DFT results

Within r2SCAN+rVV10 with HSE06 band edges, R-3m CuGaO2(01-12) on Fm-3m Xe(100) is found to have a valence band offset (CuGaO₂ relative to Xe) of 2.62 eV and a conduction band offset (CuGaO₂ relative to Xe) of -1.91 eV. Fm-3m Mg2Sn(110) on Fm-3m KBr(110), fit 2 was studied in r2SCAN+rVV10 with HSE06 band edges, where its valence band offset (Mg₂Sn relative to KBr) equals 4.75 eV and its conduction band offset (Mg₂Sn relative to KBr) equals -0.729 eV. an YNiSb(100) (F-43m)/TmOI(001) (P4/nmm) junction was studied in r2SCAN+rVV10 with HSE06 band edges (remark: 4f levels left out), where its valence band offset (YNiSb relative to TmOI) equals 3.34 eV and its conduction band offset (YNiSb relative to TmOI) equals -0.272 eV. Pnma PbBi2S4(001) on F-43m GaAs(110) was studied in r2SCAN+rVV10 with HSE06 band edges, where its valence band offset (PbBi₂S₄ relative to GaAs) equals -0.716 eV and its conduction band offset (PbBi₂S₄ relative to GaAs) equals -0.740 eV. Within r2SCAN+rVV10 with HSE06 band edges, a Sr₃V₂O₈(0001) (R-3m)/Ge(100) (Fd-3m) junction is found to have a valence band offset (Sr₃V₂O₈ relative to Ge) of -4.03 eV and a conduction band offset (Sr₃V₂O₈ relative to Ge) of 0.531 eV. a Sm₂O₂S(0001) (P-3m1)/WSe₂(0001) (P6₃/mmc) junction was studied in r2SCAN+rVV10 with HSE06 band edges (remark: 4f levels left out), where its valence band offset (Sm₂O₂S relative to WSe₂) equals -0.956 eV and its conduction band offset (Sm₂O₂S relative to WSe₂) equals 1.56 eV. P2/c InTaO4(010) on 4H SiC(11-20) was studied in r2SCAN+rVV10 with HSE06 band edges, where its valence band offset (InTaO₄ relative to SiC) equals -2.31 eV and its conduction band offset (InTaO₄ relative to SiC) equals -0.0962 eV. Within r2SCAN+rVV10 with HSE06 band edges, P-4m2 InGaSb2(100) [zincblende (110)] on Cmcm YBO3(100) is found to have a valence band offset (InGaSb₂ relative to YBO₃) of 4.07 eV and a conduction band offset (InGaSb₂ relative to YBO₃) of -2.94 eV. Within r2SCAN+rVV10 with HSE06 band edges, a GaP(110) (F-43m)/Si(110) (Fd-3m) junction is found to have a valence band offset (GaP relative to Si) of -0.386 eV and a conduction band offset (GaP relative to Si) of 0.711 eV. Measurements on the interface of Si with GaP find a valence band offset of 0.8 eV (Si's edge is the higher, photoemission) and a conduction band offset of 0.33 eV (GaP's edge is the higher, (110) face, amorphous or crystalline Si on GaP(110), photoemission). Within r2SCAN+rVV10 with HSE06 band edges, P21 Te2O5(001) on Ima2 Ca2Ga2O5(010) is found to have a valence band offset (Te₂O₅ relative to Ca₂Ga₂O₅) of -1.17 eV and a conduction band offset (Te₂O₅ relative to Ca₂Ga₂O₅) of -1.84 eV. Within r2SCAN+rVV10 with HSE06 band edges, a HfO₂(110) (Fm-3m)/BiOF(001) (P4/nmm) junction is found to have a valence band offset (HfO₂ relative to BiOF) of 0.791 eV and a conduction band offset (HfO₂ relative to BiOF) of 2.02 eV. Within r2SCAN+rVV10 with HSE06 band edges, a KTbS₂(10-14) (R-3m)/BaGeF₆(01-12) (R-3m) junction, lattice match 2 (remark: 4f levels left out) is found to have a valence band offset (KTbS₂ relative to BaGeF₆) of 5.05 eV and a conduction band offset (KTbS₂ relative to BaGeF₆) of -0.368 eV. Within r2SCAN+rVV10 with HSE06 band edges, P63mc ZnO(11-20) on R-3m CdCN2(11-20) is found to have a valence band offset (ZnO relative to CdCN₂) of -0.139 eV and a conduction band offset (ZnO relative to CdCN₂) of -1.21 eV. Within r2SCAN+rVV10 with HSE06 band edges, a CaO(100) (Fm-3m)/NaF(100) (Fm-3m) junction is found to have a valence band offset (CaO relative to NaF) of 3.49 eV and a conduction band offset (CaO relative to NaF) of -0.0377 eV. Within r2SCAN+rVV10 with HSE06 band edges, a CuRhO₂(01-12) (R-3m)/AlAs(110) (F-43m) junction is found to have a valence band offset (CuRhO₂ relative to AlAs) of -0.616 eV and a conduction band offset (CuRhO₂ relative to AlAs) of -0.305 eV. Within r2SCAN+rVV10 with HSE06 band edges, C2/m MgV2O6(001) on Fm-3m CaF2(111) is found to have a valence band offset (MgV₂O₆ relative to CaF₂) of 2.31 eV and a conduction band offset (MgV₂O₆ relative to CaF₂) of -3.20 eV. F-43m ScNiSb(110) on R-3m KBiS2(10-14) was studied in r2SCAN+rVV10 with HSE06 band edges, where its valence band offset (ScNiSb relative to KBiS₂) equals 2.04 eV and its conduction band offset (ScNiSb relative to KBiS₂) equals 0.710 eV. R-3m B6As(10-11) on F-43m BN(110) was studied in r2SCAN+rVV10 with HSE06 band edges, where its valence band offset (B₆As relative to BN) equals 0.554 eV and its conduction band offset (B₆As relative to BN) equals -1.85 eV. Within r2SCAN+rVV10 with HSE06 band edges, P-3m1 La2O3(0001) on F-43m InSb(100) is found to have a valence band offset (La₂O₃ relative to InSb) of -3.12 eV and a conduction band offset (La₂O₃ relative to InSb) of 2.07 eV. a Mg₄Nb₂O₉(0001) (P-3c1)/CdTe(111)B (F-43m) junction was studied in r2SCAN+rVV10 with HSE06 band edges, where its valence band offset (Mg₄Nb₂O₉ relative to CdTe) equals -2.80 eV and its conduction band offset (Mg₄Nb₂O₉ relative to CdTe) equals 1.15 eV. Within r2SCAN+rVV10 with HSE06 band edges, a Rb₂HgO₂(110) (I4/mmm)/Si(111) (Fd-3m) junction, lattice match 3 is found to have a valence band offset (Rb₂HgO₂ relative to Si) of -1.90 eV and a conduction band offset (Rb₂HgO₂ relative to Si) of 0.380 eV. an As₂Te₃(201) (C2/m)/K₂PtS₂(001) (Immm) junction was studied in r2SCAN+rVV10 with HSE06 band edges, where its valence band offset (As₂Te₃ relative to K₂PtS₂) equals -0.220 eV and its conduction band offset (As₂Te₃ relative to K₂PtS₂) equals -1.96 eV. Within r2SCAN+rVV10 with HSE06 band edges, R-3m CuCrO2(11-20) on P63mc BeO(10-10) is found to have a valence band offset (CuCrO₂ relative to BeO) of 2.97 eV and a conduction band offset (CuCrO₂ relative to BeO) of -3.36 eV. a SrTiO₃(100) (Pm-3m)/CdZnTe₂(001) (P-4m2) [zincblende (100)] junction, lattice match 2 was studied in r2SCAN+rVV10 with HSE06 band edges, where its valence band offset (SrTiO₃ relative to CdZnTe₂) equals -1.81 eV and its conduction band offset (SrTiO₃ relative to CdZnTe₂) equals -0.00142 eV. Within r2SCAN+rVV10 with HSE06 band edges, a BP(111)B (F-43m)/MoSe₂(0001) (P6₃/mmc) junction is found to have a valence band offset (BP relative to MoSe₂) of -0.760 eV and a conduction band offset (BP relative to MoSe₂) of -0.211 eV. a Ca₃WO₆(001) (P2₁/c)/CaZrO₃(010) (Pnma) junction was studied in r2SCAN+rVV10 with HSE06 band edges, where its valence band offset (Ca₃WO₆ relative to CaZrO₃) equals -0.128 eV and its conduction band offset (Ca₃WO₆ relative to CaZrO₃) equals -1.14 eV. a CdZnTe₂(100) (P-4m2) [zincblende (110)]/GaAs(110) (F-43m) junction was studied in r2SCAN+rVV10 with HSE06 band edges, where its valence band offset (CdZnTe₂ relative to GaAs) equals -0.292 eV and its conduction band offset (CdZnTe₂ relative to GaAs) equals -0.0684 eV. Within r2SCAN+rVV10 with HSE06 band edges, a RuP₂(010) (Pnnm)/SnO₂(100) (P4₂/mnm) junction is found to have a valence band offset (RuP₂ relative to SnO₂) of 2.05 eV and a conduction band offset (RuP₂ relative to SnO₂) of 0.247 eV. a SnF₄(001) (I4/mmm)/BaZnOS(010) (Cmcm) junction was studied in r2SCAN+rVV10 with HSE06 band edges, where its valence band offset (SnF₄ relative to BaZnOS) equals -5.12 eV and its conduction band offset (SnF₄ relative to BaZnOS) equals -2.95 eV. Within r2SCAN+rVV10 with HSE06 band edges, an AlAs(100) (F-43m)/Cu₂ZnSnS₄(001) (I-4) junction, lattice match 2 is found to have a valence band offset (AlAs relative to Cu₂ZnSnS₄) of -0.0143 eV and a conduction band offset (AlAs relative to Cu₂ZnSnS₄) of 0.636 eV. an AgI(100) (F-43m)/Na₄OI₂(001) (I4/mmm) junction was studied in r2SCAN+rVV10 with HSE06 band edges, where its valence band offset (AgI relative to Na₄OI₂) equals -0.0991 eV and its conduction band offset (AgI relative to Na₄OI₂) equals -1.55 eV. Within r2SCAN+rVV10 with HSE06 band edges, a SrO(100) (Fm-3m)/KZnF₃(100) (Pm-3m) junction is found to have a valence band offset (SrO relative to KZnF₃) of 1.53 eV and a conduction band offset (SrO relative to KZnF₃) of -0.0732 eV.